DFT results

Crystal & System & Method & Average in-plane Young's modulus of the sheet [N/m] \\
\hline
InS & sheet & PET-OMAD-S (machine-learned potential) & 50.38 \\